At the DFT (r2SCAN) level, Sr4Au6GaSi in Fmm2 shows a ΔE_f of -0.7 eV atom⁻¹. At the hybrid DFT (HSE06) level, Al4N3P in P3m1 (P = 12 GPa) (remark: without LO-TO splitting) shows a highest phonon wavenumber at q = 0 (without LO–TO splitting) of 844 cm^-1. According to DFT (LDA), Ga7N3As4 in R3 has a m_e* of 0.04 m₀. According to mBJ, MgNiO2 in Pmmm (-3% uniaxial deformation along [001]) has a highest spin magnetic moment among all atomic sites of 1.717 μ_B.